ZnNi2(BO3)2 in Pnnm by r2SCAN+U => volumetric mass density 4.91 g/cm3, E_compound − E_competing phases 40 meV per atom
BaCa3Se4 in P-3m1 by r²SCAN => volumetric mass density 4.12 g/cm3, E_coh per atom 4.52 eV/atom
LaMgOsSi2 in P4/nmm by GGA-PBE => volumetric mass density 6.77 g/cm3, E_compound − E_competing phases 74 meV per atom, E_coh per atom 5.16 eV/atom, DOS(E_F) 0.61 per eV per atom
KScS2 in P63/mmc by r2SCAN+rVV10 => volumetric mass density 2.71 g/cm3, E_coh per atom 4.88 eV/atom
Ca4Mg4Co3H19 in R3m by r²SCAN => volumetric mass density 2.59 g/cm3, E_coh per atom 2.93 eV/atom
τ-boride Ti3Co20B6 by r²SCAN => volumetric mass density 8.05 g/cm3, E_compound − E_competing phases 77 meV per atom, E_coh per atom 5.29 eV/atom, DOS(E_F) 0.58 per eV per atom
Yb4Bi3 in I-43d by GGA-PBE => volumetric mass density 10.00 g/cm3, E_compound − E_competing phases -87 meV per atom, E_coh per atom 2.88 eV/atom, DOS(E_F) 1.92 per eV per atom
BaPb in P4/mmm by GGA-PBE => volumetric mass density 7.38 g/cm3, E_compound − E_competing phases 69 meV per atom, E_coh per atom 2.95 eV/atom, DOS(E_F) 0.46 per eV per atom
Na2MnVO4 in Pc by GGA-PBE => volumetric mass density 3.13 g/cm3, E_compound − E_competing phases 98 meV per atom, E_coh per atom 4.89 eV/atom, DOS(E_F) 0.35 per eV per atom
KSbP2S6 in P21 by GGA-PBE => volumetric mass density 2.56 g/cm3, E_compound − E_competing phases -17 meV per atom, E_coh per atom 3.38 eV/atom
FrScS2 in C2/c by r²SCAN => volumetric mass density 3.72 g/cm3, E_compound − E_competing phases 90 meV per atom
BiBO3 (bismuth orthoborate) in P21/c by r2SCAN+rVV10 => volumetric mass density 6.92 g/cm3, E_compound − E_competing phases 15 meV per atom, E_coh per atom 5.51 eV/atom